We ran DFT (r2SCAN) on Pb$_7$Nb$_{10}$ (space group P$\bar{3}$1m) and found that its lattice constant a is 8.275 Å, its lattice constant c is 6.078 Å, its density is 10.96 g/cm³ and its mean distance to the nearest neighbour is 2.865 Å.
When NbTaLa$_2$N$_4$O$_2$ (space group Pm) is calculated with hybrid DFT (HSE06), the density is 7.994 g/cm³, the mean distance to the nearest neighbour is 2.057 Å, the lattice constant a is 5.672 Å, the lattice constant b is 4.064 Å, the lattice constant c is 5.765 Å and the β of the conventional cell is 90.56 °.